Calculated properties

An O atom (bonded to 1 In and 2 Ga; 2.63 Å from the defect) at interstitial H (charge -1; as H on metal; nearest metals Zn at 1.6 Å, Zn at 1.7 Å, Ga at 2.7 Å, In at 2.9 Å and In at 3.3 Å) in a-InGaZnO4 obtained at a quenching rate of 3 K ps⁻¹ was studied in HSE06 on r2SCAN geometries (remark: such values missed their lab check; a learned potential made the glass; usually not the lowest form at this charge), where its NQCC C_Q for ¹⁷O equals 5.90 MHz.